{"compound": "monoclinic yttrium lead niobium oxide YPb2NbO6", "space_group": "C2/m", "method": "r²SCAN+rVV10", "formation energy [eV per atom]": -2.57}
{"compound": "tetragonal hafnium niobium copper silicide HfNbCu2Si4", "space_group": "P4mm", "method": "PET-OMAD-S (machine-learned potential)", "formation energy [eV per atom]": -0.53}
{"compound": "triclinic Sc2AsPSe8", "space_group": "P1", "method": "PET-MAD-S 1.6+D3(BJ) (machine-learned potential)", "formation energy [eV per atom]": -0.73}
{"compound": "tetragonal tantalum molybdenum vanadium carbide Ta3MoV2C6", "space_group": "P4mm", "method": "r2SCAN meta-GGA", "formation energy [eV per atom]": -0.52}
{"compound": "tetragonal KNa4CuO2Se", "space_group": "P4/mmm", "method": "mBEEF", "formation energy [eV per atom]": -1.26}
{"compound": "monoclinic ordered Sr0.75Ca0.25ClBr", "space_group": "Cm", "method": "r²SCAN+SOC", "remark": "doubtful: it includes the strain energy of another functional's geometry", "formation energy [eV per atom]": -2.65}
{"compound": "BaZn2GeAs", "space_group": "I4mm", "method": "DFT-LDA", "formation energy [eV per atom]": -0.47}
{"compound": "ZrSiC2", "space_group": "Pmn21", "method": "r²SCAN+SOC", "remark": "doubtful: it includes the strain energy of another functional's geometry", "formation energy [eV per atom]": -0.29}